First-principles data

At the DD-PBE0 level, an O vacancy in amorphous InGaZnO4 (remark: a learned potential made the glass; not checked against measurements) shows a σ_Em,LR over samples, from the deepest site, q = +2 of 0.15 eV.
At the DD-PBE0 level, hydrogen interstitial (H_i) in a-In-Ga-Zn-O with In:Ga:Zn = 2:1:1 (remark: a learned potential made the glass; the activation energy is too high, to judge by measurements) shows a σ_Em,LR over samples, from the deepest site, q = +1 of 0.20 eV.
At the DD-PBE0 level, an O vacancy in amorphous In-Ga-Zn oxide (In:Ga:Zn = 3:1:1) (remark: a learned potential made the glass; not checked against measurements) shows a σ_Em,LR over samples, from the deepest site, q = +2 of 0.35 eV.
According to hybrid DFT (HSE06), O vacancy in a-In2O3 (remark: a learned potential made the glass; not checked against measurements) has a σ_Em,LR over samples, from the deepest site, q = +2 of 0.20 eV.
At the HSE06 (relaxed in HSE06) level, H_i in a-Ga-Zn-O (Ga:Zn = 5:1) (remark: a learned potential made the glass; the activation energy is too high, to judge by measurements) shows a σ_Em,LR over samples, from the deepest site, q = +1 of 0.31 eV.